Computed values

When a C atom (in C8H11O2Si; bonded to 3 H and O; one of 2 alike) of the adsorbed product of the step O-H* + SiPh(OMe)3 → O-SiPh(OMe)2* + MeOH on (101)-oriented α-cristobalite SiO2 with a single-silanol surface concentration of 4.9 × 10¹⁴ cm⁻² (surface coverage 0.61 nm⁻²) is calculated with r²SCAN on r²SCAN+rVV10 geometries (remark: the product may have lower forms), the ground-state q_Bader(C) is 0.52 e, the Bader charge of C with the core hole (hole charge included) is -0.57 e, the Bader electrons gained by the adsorbate upon core-hole creation (overestimates the charge transfer) is 0.07 and the range (max − min) of C 1s shifts over like atoms in the initial-state approximation is 0.21 eV.
We ran r²SCAN with a full core hole on an O atom (neighbours Ga at 1.85 Å (which has 4 O), Ga at 1.88 Å (3 O), Zn at 2.01 Å (5 O); 2.78 Å from the defect) at an O vacancy (charge 0; the missing O was bonded to 1 In, 1 Ga and 1 Zn; nearest metals Ga at 1.4 Å, In at 1.8 Å, Zn at 2.5 Å, In at 3.5 Å and In at 3.5 Å) in amorphous In-Ga-Zn oxide (In:Ga:Zn = 1:1:4) (remark: such values missed their lab check; a learned potential made the glass) and found that its chemical shift of the O K absorption edge onset vs. the same atom with the defect absent is -0.24 eV and its O K-edge XANES centroid shift (same atom, with defect minus without) is -0.14 eV.
We ran B2GP-PLYP-D3(BJ)//ωB97X-D3(BJ) on the gas-phase dissociative electron attachment e⁻ + phenol → C6H5O (SMILES Oc1[c]cccc1) + H⁻ (remark: not checked against measurements) and found that its thermochemical threshold at 0 K is 4.26 eV.
When a surface Ni atom (bonded to 6 Al and 3 Ni, and to N of the adsorbate; 0.1 Å below the adsorbate-free surface's top heavy atom; one of 2 alike) beside intact adsorbed NO on clean (110) surface of NiAl (surface coverage 1.08 nm⁻²) is calculated with RPBE ΔSCF on r²SCAN+rVV10 geometries (remark: its lab check passed, but had no case like this), the BE(Ni 2p3/2) relative to the Fermi edge with single-line experimental calibration is 852.72 eV and the Ni 2p3/2 chemical shift referenced to the substrate's own Ni 2p3/2 line is -0.15 eV.
We ran harmonic transition-state theory on rev-vdW-DF2 on CH2NHCHC* dissociation to CHNHCHC* + H* at the (111) surface of nickel (remark: this method missed its lab check on barriers) and found that its log₁₀ of the forward rate constant k_f (s⁻¹) at 200 °C is 9.6, its log₁₀ of the forward rate constant k_f (s⁻¹) at 300 °C is 10.2, its log₁₀ of the forward rate constant k_f (s⁻¹) at 400 °C is 10.7 and its base-10 logarithm of the per-site reverse rate constant in s⁻¹ at 300 °C and unit coverages is 7.3.
When Zr substituting for Al at the (111) coherent twin boundary in Al (Fm-3m, no. 225) is calculated with PBEsol on rescaled r²SCAN geometries (VASP) (remark: not checked against measurements; the reference site may not be converged), the segregation energy at the site closest to the fault plane (negative = bound) is -0.056 eV.
We ran HSE06 + transition-state theory with a kT/h prefactor on Si dangling bond back-bonded to two Si and one O near the SiO2/Si(001) interface (1.2 Å into the Si from interface 1, total charge +1, reaction: Si-H → bare Si + H in a nearby bond) (remark: one path at one site in one model; this method missed its lab check) and found that its zero-point-corrected log10 of the reverse reaction rate in s⁻¹ at 125 °C is 7.7 and its zero-point-corrected log10 of the reverse reaction rate in s⁻¹ at 400 °C is 10.0.
We ran HISS + one-dimensional multiphonon theory with HSE06 coupling on a substitutional sulfur impurity at the oxygen site (S_O) in InGaZnO4 (P2/m, no. 10) (cation-ordered cell, O site with 3 In + 1 Zn neighbours and average bond length 2.12 Å, M = 0 μB at charge +4, M = 1 μB at charge +3) (remark: it has rearranged away from the named sites; one charge is never the lowest (negative U); an unsure charge correction; from an extrapolated curve; other routes probably dominate; such values missed their lab check badly, and real capture can be far faster) and found that its direct MPE electron capture cross section at room temperature (initial charge +4) is 2.5e-16 cm².